AuAlS3 (No. 9) was studied in PBEsol, where its average Al-site bond length (5 nearest neighbors) equals 2.402 Å. Within PBE, LaAlTa2S8 (No. 8) is found to have an average Al-site bond length (5 nearest neighbors) of 2.352 Å. Ba4Y2ScAlSe10 (Cm) was studied in r2SCAN, where its average Al-site bond length (5 nearest neighbors) equals 2.692 Å.